| Compound | System | Method | Remark | Result |
|---|---|---|---|---|
| Ti(N(CH3)2)2(NH2) adsorbed on N/Ti-terminated TiN(100) | - | rev-vdW-DF2 | - | net charge of the adsorbed species by Bader analysis -0.15 e; work function shift on adsorption at 1 adsorbate per 1.07 nm² -0.50 eV; highest harmonic wavenumber of the adsorbate 3422 cm-1 |
| non-crystalline In–Ga–Zn oxide with [In]:[Ga]:[Zn] = 1:1:2 | O atom (bonded to 1 In and 3 Zn; 3.71 Å from the defect) at an O vacancy (charge +2; the missing O was bonded to 1 In, 1 Ga and 2 Zn; nearest metals Zn at 1.8 Å, In at 2.3 Å, Zn at 2.5 Å, Zn at 3.0 Å and Ga at 3.1 Å) | DFT (r2SCAN) | such values missed their lab check; a learned potential made the glass; includes a lasting rearrangement of the glass | electric quadrupole coupling constant C_Q of the O-17 nucleus -2.54 MHz; quadrupolar asymmetry 0.74 |